Computed values

According to r2SCAN meta-GGA, ilmenite-type zinc metatitanate has a net moment of 0.00 μB/atom.
At the r2SCAN meta-GGA level, half-Heusler MgAuSn shows a net moment of 0.00 μB/atom.
At the r2SCAN meta-GGA level, Ni₂Se₃ (#163) shows a net moment of 0.06 μB/atom.
At the r²SCAN+U level, NiInW2O8 (P1) shows a net moment of 0.08 μB/atom.
According to r2SCAN meta-GGA, DyTaO₄ (dysprosium tantalate) (#2) (remark: 4f moments left out) has a net moment of 0.00 μB/atom.
At the r²SCAN+U level, spinel manganese dioxide shows a net moment of 1.00 μB/atom.
According to r2SCAN meta-GGA, YPd₅Sn (#123) has a net moment of 0.00 μB/atom.
According to r²SCAN+rVV10, Ca₃Al₂O₆ (tricalcium aluminate) (#148) has a net moment of 0.00 μB/atom.
According to r2SCAN meta-GGA, Ca₃MoO₆ (#36) has a net moment of 0.00 μB/atom.
At the r2SCAN meta-GGA level, NiPdTe (P4/nmm) shows a net moment of 0.00 μB/atom.
At the r2SCAN meta-GGA level, Fe5Pd7 (C2/m) shows a net moment of 1.48 μB/atom.
At the r²SCAN+rVV10 level, TiTa₆Mo₅ (#65) (remark: the magnetic order is undecided) shows a net moment of 0.00 μB/atom.
According to r2SCAN meta-GGA, oP10-chromium tetraboride has a net moment of 0.00 μB/atom.
According to r2SCAN meta-GGA, MgSi₁₆O₃₂ (#10) has a net moment of 0.00 μB/atom.
According to HSE06 hybrid DFT, BeSiAsP (Cc) has a net moment of 0.00 μB/atom.
According to r2SCAN meta-GGA, Zr₄ZnSi (#124) has a net moment of 0.00 μB/atom.